DFT results

reaction Ti(N(CH3)2)Cl* → Ti(N(CH3)2)* + Cl* on N/Ti-terminated TiN(100)
functional: harmonic transition-state theory on r2SCAN+rVV10//rev-vdW-DF2
remark: the same calculation in rev-vdW-DF2 missed its lab check on barriers
log10 of the forward rate constant in s⁻¹ (200 °C): -5.3
log10 of the forward rate constant in s⁻¹ (300 °C): -2.2
log10 of the forward rate constant in s⁻¹ (400 °C): 0.1
log10 of the backward rate constant in s⁻¹ (300 °C, per site at unit coverages): 10.2

amorphous InGaZnO₄ with 6.9 OH groups/nm², C atom (in C2H5; bonded to 2 H and C, and to Ga of the surface) of reacted AlEt3 (split into C4H10Al (on O) and C2H5 (on Ga)), areal coverage of 0.86 per square nanometer
functional: HSE06 ΔSCF on r2SCAN+rVV10 geometries
remark: its lab check passed, but had no case like this; one small patch, and a learned potential made the glass; the surface is metastable, as it has a lower form; other products may be lower
core-level C 1s binding energy (from the vacuum level of the adsorbate-free surface, calibrated to one measured line): 288.93 eV

polar orthorhombic ZrO₂ (space group Pca2_1) with 3.12% of the cations replaced by Ca and 3.12% by Mo, no applied stress, random alloy modelled by one Zr₃₀CaMoO₆₄ SQS, single-domain, axis convention: 1 the longest axis, 3 parallel to P on the fluorite-referenced branch
functional: r2SCAN+rVV10
remark: not checked against measurements
elastic constant C11: 333 GPa
elastic constant C22: 367 GPa
elastic constant C33: 356 GPa
elastic constant C23: 118 GPa
elastic constant C13: 95 GPa
elastic constant C12: 126 GPa

the gas-phase dissociative ionization e⁻ + GaEt3 → GaEt2⁺ + C2H5 + 2 e⁻
functional: B2GP-PLYP-D3(BJ)//ωB97X-D3(BJ)
remark: not checked against measurements
thermochemical threshold energy at 0 K: 8.68 eV

solid Cu(C10H11O2)2 (C10H11O2 has SMILES CC(C)c1cccc([O-])c(=O)c1), molecular solid crystallizing in P21/c, primitive cell containing 2 formula units
functional: r2SCAN-D4//rev-vdW-DF2
remark: the same calculation in rev-vdW-DF2 missed its lab check on differences between like compounds
static sublimation energy (no vibrations): 169.8 kJ/mol
sublimation enthalpy at 298 K (estimated as the static energy minus 2RT): 164.8 kJ/mol
D4 dispersion part of the static sublimation energy: 103.8 kJ/mol

aqueous-phase [Cu(NH₃)₃(H₂O)₂]2+, square pyramidal, doublet
functional: ωB97M-V/SMD//B3LYP-D4 with no outer waters
intrinsic atomic orbital charge on Cu: 1.38 e
mean intrinsic atomic orbital charge per ammonia ligand: 0.17 e
mean intrinsic atomic orbital charge per water ligand: 0.06 e
intrinsic atomic orbital charge on the most positive H: 0.436 e
spin population on Cu: 0.70

Y-doped monoclinic HfO₂ (P21/c) with Y on 12.5% of cation sites and charge-compensating vacancies on 3.12% of O sites, epitaxial constraint: polar phase (111), biaxial strain +2%, orientation of lowest energy for this phase, 1 SQS, Hf₂₈Y₄O₆₂
functional: r2SCAN+rVV10
mean Bader charge of Y: 2.24 e
mean Bader charge of Hf: 2.71 e
mean Bader charge of O: -1.37 e

diamond cubic Si (Fd-3m), Sn on Si's site next to interstitial C, charge +1, spin 1/2, about Cs symmetry, nucleus: Si with 1 C at 1.82 Å and 3 Si at 2.34 to 2.40 Å, 1.82 Å from the atom with the most spin
functional: PBEsol on HSE06 geometries
remark: sensitive to the k-mesh
net spin on the atom (in its Voronoi cell): 0.020 electrons